Calculated properties

With DFT-r2SCAN, we obtain for Sr2HfTiO6 in Amm2 (-1.5% biaxial strain in the (001) plane) (remark: doubtful) an electron band mass of 2.68 mₑ. With DFT-PBEsol, we obtain for HfMoO5 in C2 an electron band mass of 2.26 mₑ. Calculations on tetragonal Ce3ZrO8 in P4/mmm, no. 123 with DFT-r2SCAN (remark: doubtful) yield an electron band mass of 3.36 mₑ. With SCAN, we obtain for cubic Na3GaF6 in Fm-3m, no. 225 (lattice fixed to that of Na3InF6) an electron band mass of 0.57 mₑ. In the lab, unstrained ZnO (wurtzite, P63mc) shows an electron mass of 0.275 m_e (6 K, cyclotron resonance). With PW91, we obtain for wurtzite ZnO in P63mc (-2% uniaxial strain along [1-100]) an electron band mass of 0.16 mₑ. Calculations on monoclinic Sb2O5 in P2_1/c, no. 14 (+1.6% equibiaxial strain in (100)) with DFT-PBEsol (remark: doubtful: this method may have relaxed the cell to another structure than the given one) yield an electron band mass of 0.19 mₑ. When SnSe2 (trigonal, P-3m1) is measured, the electron mass is 2.9 m_e (density-of-states). With PBE+D3, we obtain for orthorhombic SnSe2 in Ibam, no. 72 an electron band mass of 0.51 mₑ. Calculations on Cs2AgSbCl6 double perovskite (-1% equibiaxial strain in (110)) with DFT-PBEsol (remark: doubtful) yield an electron band mass of 0.35 mₑ. Calculations on monoclinic AuCuIn2O4 in C2/m, no. 12 (-2.4% axial strain in the [100] direction) with vdW-DF yield an electron band mass of 0.54 mₑ. With DFT-PBEsol, we obtain for trigonal InBN2 in P3m1, no. 156 (remark: doubtful: the gap is so narrow that the bands may be inverted) an electron band mass of 0.09 mₑ. With RPBE, we obtain for trigonal Cu2InAlO4 in P-3m1, no. 164 (-0.8% equibiaxial strain in (0001)) an electron band mass of 0.51 mₑ. With DFT-PBEsol, we obtain for orthorhombic B4P2AsSb in Pmm2, no. 25 an electron band mass of 0.30 mₑ. Calculations on rhombohedral MgSiN2 in R3m, no. 160 (lattice fixed to that of MgGeN2) with DFT-PBEsol yield an electron band mass of 0.22 mₑ. With r²SCAN+rVV10, we obtain for triclinic MoTe4Br in P-1, no. 2 (remark: doubtful) an electron band mass of 0.44 mₑ. With DFT (LDA), we obtain for Zr3Si3N8 in R3 (-4.5% biaxial strain in the (0001) plane) an electron band mass of 1.46 mₑ. With DFT (LDA), we obtain for SnGeO2 in P4/nmm an electron band mass of 0.24 mₑ.